Computed values

[transition-state theory on r2SCAN+rVV10] a-SiO2 with an OH site density of 4.1 sites/nm², MoO2Cl2 adsorbed on a full inhibitor layer of bis(dimethylamino)dimethylsilane (bound by SiMe2(NMe2)2 + H* → SiC4H12N* + C2H7N; 2.1 per nm²), simulation cell cross-section 1.45 nm² (remark: not checked against measurements; one patch of a glass that a learned potential made; the slab has a lower form; with estimated vibrations): Arrhenius activation energy of molecular desorption (400 °C) = 0.86 eV, log10 of the prefactor of molecular desorption in s⁻¹ (400 °C) = 17.5, log10 of the rate constant of molecular desorption in s⁻¹ (250 °C) = 9.2, log10 of the rate constant of molecular desorption in s⁻¹ (400 °C) = 11.1, log10 of the rate constant of molecular desorption in s⁻¹ (550 °C) = 12.3